Computed values

* CoAl7 intermetallic in Fm-3m, no. 225, cell parameters taken from CoPd7: PBEsol mean nearest-neighbour (NN) spacing 2.717 Å, average Al-site bond length (12 nearest neighbors) 2.717 Å
* HgWO4 in C2/c: PBEsol formation energy from the elements -1.60 eV atom⁻¹ [observed: formation enthalpy -937 kJ/mol (298 K)]